formula & symmetry & system & method & result \\
\hline
CaMnRuSi$_2$ & #119 & - & r2SCAN+rVV10 & electronic DOS in a window of about ±0.4 eV centered on the Fermi energy 0.452 states/eV per atom; spin polarization around the Fermi energy -13.19 %; largest single-site spin moment (m$_{max}$) 3.153 μB \\
HfRhPdSn & #216 & neutral Hf vacancy defect (VHf), 32 atoms per supercell & r2SCAN+rVV10 & electronic DOS in a window of about ±0.4 eV centered on the Fermi energy 0.572 states/eV per atom \\
D019 Ti3Sn & P63/mmc & - & vdW-DF2 & electronic DOS in a window of about ±0.4 eV centered on the Fermi energy 1.408 states/eV per atom \\
β-ZrSi & Cmcm & Hf substituting for Zr, 1 in 12 & optB88-vdW & electronic DOS in a window of about ±0.4 eV centered on the Fermi energy 0.338 states/eV per atom \\